Computed values

Within vdW-DF-cx, cubic LiVCoAl (space group F-43m) is found to have a lowest optical phonon frequency at Γ (imaginary shown as negative) of 240.8 cm⁻¹. Within r2SCAN, cubic HfAuCu4 (space group F-43m) (under 4 GPa pressure) is found to have a unit cell dimension a of 6.839 Å, a density ρ of 13.08 g/cc, an average nearest-neighbor distance ⟨d_NN⟩ of 2.554 Å, a smallest first-neighbour distance of hafnium of 2.836 Å, a maximum distance from Hf to its first-shell neighbors of 2.961 Å and a relative volume change of -2.173 %.